First-principles data

According to r2SCAN, a Ga atom (bonded to 4 O; 3.36 Å from the defect) at an O vacancy (charge 0; the missing O was bonded to 2 In and 1 Ga; nearest metals In at 1.5 Å, Ga at 1.9 Å, Zn at 3.0 Å, In at 3.1 Å and Ga at 3.4 Å) in amorphous InGaZnO4 of low density (4.75 g/cm³) (remark: not checked against measurements; a learned potential made the glass; includes a lasting rearrangement of the glass; with the core hole its sign may differ) has a Ga 1s BE shift (initial state only) vs. mean Ga BE of the defect-free film of -0.31 eV and a Ga 1s binding energy shift without final-state effects, relative to the same atom in the absence of the defect of -0.09 eV.